Simulation summary

As1 Au1 S4 (P-1) was studied in r²SCAN+rVV10, where its electrons per atom (filled shells, Au 5d) equals 9.1, its band centre from the valence band top (filled shells, Au 5d) equals -4.60 eV, its electrons per atom (filled shells, As 4s) equals 1.4, its band centre from the valence band top (filled shells, As 4s) equals -13.11 eV, its electrons per atom (filled shells, As 4p) equals 2.7 and its electrons per atom (filled shells, S 3p) equals 4.5.
Within DFT (r2SCAN), C1 Hf1 Se1 Zr1 (P-6m2) is found to have a width of hyperbolic range of 0.00 eV and a mean interband ε2 from 800 to 2500 nm of 30.
C2 Cl5 Pr4 (Immm) was studied in DFT (r2SCAN), where its net moment without 4f moments equals 0.00 μB per formula unit.
Within r²SCAN+rVV10, Ag2 Ce1 Cl9 Rb3 (P-3m1) is found to have a calculated band gap of 0.18 eV.
Sn1 Ta6 Ti1 (Amm2) was studied in DFT (r2SCAN), where its sizes of spin moments (with spin-orbit coupling, Ti) equals 0.14 μB and its net spin moment (with spin-orbit coupling) equals 0.36 μB per formula unit.
Within DFT (r2SCAN), Au5 Ga1 Mg2 (I4/mmm) is found to have a unscreened plasma energy of free electrons of 7.22 eV, a least unscreened plasma energy over polarisations of 6.69 eV, a plasmonic quality −ε1/ε2 at 633 nm of 1.8, a sunlight absorbed by an opaque piece of 20 %, a daylight through a 10 nm film of 28 % and a width of hyperbolic range of 0.00 eV.
Within DFT (r2SCAN), LaAg2InF8 (P2/m) is found to have an electron density of states mass of 0.54 m_e, an effective density of conduction states at 300 K of 1e+19 per cm³, a distance to the next conduction band of 2.33 eV, a hole mass of 12 m_e, a hole density of states mass of 16 m_e and an effective density of valence states at 300 K of 1.6e+21 per cm³.
Fe1 O1 Se1 Sr1 (Pnma) was studied in DFT (r2SCAN), where its electron mass (along a) equals 1.4 m_e, its electron mass (along b) equals 3.5 m_e and its electron mass (along c) equals 6.5 m_e.
Br6 K2 Nb1 (P2_1/c) was studied in r²SCAN+rVV10, where its electron density of states mass equals 2.6 m_e, its effective density of conduction states at 300 K equals 1e+20 per cm³, its distance to the next conduction band of its spin equals 0.00 eV, its distance to the conduction bottom of the other spin equals 0.47 eV, its hole mass equals 3.5 m_e and its hole density of states mass equals 2.8 m_e.
Fe4 Ge2 Yb1 (P4_2/mnm) was studied in DFT (r2SCAN), where its mean Bader charge (Yb) equals 1.38 e, its mean Bader charge (Fe) equals 0.07 e and its mean Bader charge (Ge) equals -0.84 e.
Within r²SCAN+rVV10 shifted to the HSE06 gap, Au3 K2 Rb1 Sb2 (R-3m) is found to have a refractive index at long wavelengths of 3.15, an electronic permittivity of 9.95, a refractive index at 589 nm of 4.53, a birefringence at long wavelengths of 0.013, a birefringence at 589 nm of 0.031 and an onset of direct absorption at 1 per μm of 1.50 eV.
Co1 Se3 Sn1 (P2_1/m) was studied in r²SCAN+rVV10, where its volume equals 21.5 Å³/atom.